ordered Mg$_{0.5}$Zn$_{0.5}$O (I-42d) | PBE+D3(BJ) | volume 12.7 A^3/atom
HfNiGe2 (Pmmn) | WC | density of states N(E) averaged over approximately E$_F$ ± 0.4 eV 0.408 states/eV per atom
BaSrHfZrO$_6$ (P2/m), under 2 GPa | DFT (LDA) | directional harmonic mean hole mass ⟨1/m$_h$*⟩⁻¹ 1.213 m₀
Sc$_2$AlGaN$_4$ (P3m1) | DFT-PBEsol | effective mass of electrons 0.29 m₀
Cu$_3$NbTe$_2$S$_2$ (Cmm2) | DFT-PBEsol | bulk modulus K 42 GPa
ordered AlSb$_{0.25}$As$_{0.75}$ (P-43m) | LDA+SOC | calculated direct band gap 0.503 eV
W$_2$TeO$_9$ (Cmmm) | PET-OMat-S (machine-learned potential) (remark: without LO-TO splitting) | highest Γ-point phonon frequency 985 cm^-1
Cu$_2$GaAlO$_4$ (C2/m) | SevenNet-0+D3(BJ) (machine-learned potential) | lowest zone-centre optic mode frequency (negative when imaginary) 83.12 cm^-1
LaAgOSe (P3m1) | SevenNet-l3i5+D3(BJ) (machine-learned potential) | polycrystalline shear modulus in the Voigt-Reuss-Hill approximation 11.65 GPa | VRH Young's modulus 32.99 GPa | stiffness matrix element C11 88.93 GPa | stiffness matrix element C12 70.97 GPa | stiffness matrix element C13 35.32 GPa | stiffness matrix element C33 127.8 GPa
HfSn$_2$SiO$_8$ (Pmmm), under biaxial strain of -2% in the (001) plane | DFT-PBE | effective mass of electrons 0.31 m₀
MnZnAsBr (P3m1), under 4 GPa | DFT-PBEsol | magnetic moment 1.07 μB per atom
NbOI$_2$ (C2) | optB86b-vdW | calculated direct band gap 0.760 eV